First-principles data

When a free-standing (101) slab of polar orthorhombic (Pca21) ZrO<sub>2</sub> with 8 cation layers (polar axis c, with 1 × (O replaced by NH) on each face per 37 Å² cell) is calculated with LDA on r2SCAN+rVV10 geometries (remark: not checked against measurements; includes the effect of the field from its faces' net charge; the bare film is only metastable; it may have no barrier to the lower form; only metastable), the reaction energy relative to the bare film per O replaced by NH, with NH<sub>3</sub> consumed and H<sub>2</sub>O released (negative if favorable) is 0.784 eV.
When a free-standing (101) film of 5 cation layers cut from tetragonal (P42/nmc) HfO2 (indexed on a 3.6 × 3.6 × 5.2 Å cell, with 3 NH3 taken up on each face per 45 Å² cell) is calculated with PBEsol on r2SCAN+rVV10 geometries (remark: not checked against measurements; the bare film is only metastable; it may have no barrier to the lower form; only metastable), the total-energy change on adsorption per NH<sub>3</sub> added to the pristine slab (negative if stabilizing) is -0.979 eV.